Simulation summary

According to vdW-DF3-opt1, B substituting for C in Si3CGe2 in C2221 (1 in 4) (remark: doubtful: it includes the strain energy of another functional's geometry) has a substitution energy of -0.01 eV.